Calculated properties

FeCl2F (Fddd, no. 70) / r2SCAN+U / formation energy per atom -1.53 eV atom⁻¹